{"compound": "BaCaIrGa", "space_group": "R3m", "method": "HSE12s", "D(E) averaged from about 0.4 eV below to about 0.4 eV above EF [states/eV per atom]": 0.706}
{"compound": "tetragonal La₇Bi₃N₂", "space_group": "I4/mmm", "system": "neutral missing Bi atom (v(Bi)) (12-fold site), 24-atom supercell", "method": "WC", "D(E) averaged from about 0.4 eV below to about 0.4 eV above EF [states/eV per atom]": 0.894}